Computed values

Crystal	Symmetry	System	Theory	Result
alpha-Si3N4	-	substitutional sulfur on the nitrogen site (SN) (site 2 of 4), 1 in every 16 substituted	PBE	a 8.045 Å; c-axis length 5.636 Å; average bond length at the dopant site (3 nearest neighbors) 2.116 Å; volumetric strain based on volume per atom 4.669 %
TiTaAlC	P63mc	-	PBE	a 3.071 Å; c-axis length 13.88 Å